Simulation summary

At the strained cells' stresses (r2SCAN+rVV10) level, Ga2SbAs (space group I-42d) shows a longitudinal modulus, as AMSET was given it of 118 GPa. At the r²SCAN level, MgTi2Ta2N5 (space group R-3m) shows a shear modulus of 181 GPa and a Young's modulus of 447 GPa.